Simulation summary

ZrNbSi2 [Pmc21] was studied in DFT (r2SCAN), where its mean Bader effective charge QB of Zr equals 1.39 e, its mean Bader effective charge QB of Nb equals 0.84 e and its mean Bader effective charge QB of Si equals -1.12 e.
FeC3O3S [P-1] was studied in r²SCAN+rVV10, where its mean Bader effective charge QB of Fe equals 0.79 e, its mean Bader effective charge QB of C equals 1.00 e, its mean Bader effective charge QB of O equals -1.19 e and its mean Bader effective charge QB of S equals -0.23 e.
SOD-ZnO was studied in DFT (r2SCAN), where its mean Bader effective charge QB of Zn equals 1.29 e and its mean Bader effective charge QB of O equals -1.29 e.
Within DFT (r2SCAN), Co2FeSe4 [Cm] is found to have a mean Bader effective charge QB of Co of 0.61 e, a mean Bader effective charge QB of Fe of 0.98 e and a mean Bader effective charge QB of Se of -0.55 e.